Compound  Case  Theory  Remark  Result
amorphous gallium zinc oxide with an atomic Ga:Zn ratio of 5:1  Ga atom (with a share of the trapped electrons; neighbours O at 1.86, 1.88 and 1.98 Å; nearest metal Ga at 2.38 Å; 1.7 Å from the defect) at an O vacancy with one H 3.9 Å away (charge -1; as H on metal; the missing O was bonded to 2 Ga and 2 Zn; the metals nearest to the vacant site are Ga at 1.4 Å, Ga at 1.7 Å, Ga at 2.1 Å, Ga at 3.0 Å and Ga at 3.6 Å)  HSE06 on r²SCAN geometries  such values missed their lab check; a learned potential made the glass; metals trap two of the electrons  ⁷¹Ga quadrupole coupling constant (C_Q) -29.7 MHz; EFG asymmetry parameter η 0.72
the reaction cyclo[CH(CH2CH3)CH2CH2CH2CH2]* → cyclo[C(CH2CH3)CH2CH2CH2CH2]* + H* on Co/Si-terminated CoSi2(110)  -  optB88-vdW//rev-vdW-DF2  the same calculation in rev-vdW-DF2 missed its lab check  activation energy from the adsorbed reactant 1.34 eV; transition-state energy relative to the gas-phase reactant 0.53 eV